Within DFT-r2SCAN, TiTaB4 (space group Immm) is found to have a net magnetization of 0.00 Bohr magnetons per atom. GaMn3As (space group P4/nmm, #129) was studied in DFT-PBE, where its net magnetization equals 0.18 Bohr magnetons per atom.